Simulation summary

Calculations on CuAmBr6 (C2/m) with r2SCAN+U+rVV10 yield a magnetisation μ_0M of 0.19 T and a degree of spin polarisation at the Fermi energy of 100 %.

With r²SCAN, we obtain for FeZr₂ (#140) a magnetisation μ_0M of 0.32 T and a degree of spin polarisation at the Fermi energy of -29 %.

Calculations on AgMn3Cr8S16 (R3m) with r²SCAN yield a magnetisation μ_0M of 0.85 T and a degree of spin polarisation at the Fermi energy of 100 %.

With r2SCAN+rVV10, we obtain for Cs₄FeSe₄ (#137) a magnetisation μ_0M of 0.13 T.

With r2SCAN+rVV10, we obtain for Ba₇SbSe₅ (#63) a magnetisation μ_0M of 0.023 T and a degree of spin polarisation at the Fermi energy of 45 %.

With r²SCAN, we obtain for FeCo7 (Im-3m) a magnetisation μ_0M of 2.15 T and a degree of spin polarisation at the Fermi energy of -69 %.

Calculations on Ge₂V (#70) with r²SCAN yield a magnetisation μ_0M of 0.20 T and a degree of spin polarisation at the Fermi energy of 43 %.

With r²SCAN, we obtain for CuNpPb₂S₅ (#36) a magnetisation μ_0M of 0.11 T.

With r2SCAN+rVV10, we obtain for Cl₆PaRbTl (#163) a magnetisation μ_0M of 0.037 T.

With r²SCAN, we obtain for AlCoIrNb (#216) a magnetisation μ_0M of 0.40 T and a degree of spin polarisation at the Fermi energy of 90 %.

Calculations on AuCsPuS₃ (#63) with r2SCAN+rVV10 yield a magnetisation μ_0M of 0.29 T.

Calculations on BaS₄SrV (#11) with r2SCAN+rVV10 yield a magnetisation μ_0M of 0.064 T.

With r²SCAN, we obtain for KEu2F8 (C2/m) a magnetisation μ_0M of 0.80 T and a degree of spin polarisation at the Fermi energy of 100 %.

With r²SCAN, we obtain for Ge₆NV₁₀ (#162) a magnetisation μ_0M of 0.034 T and a degree of spin polarisation at the Fermi energy of -12 %.

Calculations on BaCrPuN4 (P-1) with r²SCAN yield a magnetisation μ_0M of 0.41 T.

With r²SCAN, we obtain for NaMnTeO6 (P-31c) a magnetisation μ_0M of 0.21 T.

With r²SCAN, we obtain for B₂Fe₅MnSc₂ (#127) a magnetisation μ_0M of 1.16 T and a degree of spin polarisation at the Fermi energy of -44 %.

With r2SCAN+rVV10, we obtain for Cl₉Cs₃NaSc₂ (#164) a magnetisation μ_0M of 0.028 T and a degree of spin polarisation at the Fermi energy of 100 %.

With r²SCAN, we obtain for IrSc₆Zn₃ (#11) a magnetisation μ_0M of 0.038 T and a degree of spin polarisation at the Fermi energy of 33 %.

With r2SCAN+rVV10, we obtain for As₃La₈PdTe₄ (#166) a magnetisation μ_0M of 0.041 T and a degree of spin polarisation at the Fermi energy of -15 %.

With r²SCAN, we obtain for ordered Zr₀.₅Ti₀.₅Fe₂ (#216) a magnetisation μ_0M of 0.95 T and a degree of spin polarisation at the Fermi energy of 8 %.

With r2SCAN+U, we obtain for F₆Tl₂VZn (#225) a magnetisation μ_0M of 0.24 T.

Calculations on C₆Cl₃Gd₅ (#12) with r²SCAN yield a magnetisation μ_0M of 0.005 T and a degree of spin polarisation at the Fermi energy of -1 %.

With r2SCAN+rVV10, we obtain for TlPuSiS4 (P-1) a magnetisation μ_0M of 0.34 T.